We ran r2SCAN on a Zn atom (bonded to 4 O; 3.49 Å from the defect) at interstitial H (charge +1; as a hydroxyl; nearest metals Zn at 2.4 Å, Zn at 2.6 Å, Zn at 3.1 Å, Ga at 3.1 Å and Zn at 3.1 Å) in amorphous Ga-Zn mixed oxide with a molar Ga-to-Zn ratio of 1:5 (remark: such values missed their lab check; a learned potential made the glass) and found that its ⁶⁷Zn NQCC (C_Q) is 39.8 MHz and its quadrupolar asymmetry parameter ηQ is 0.30.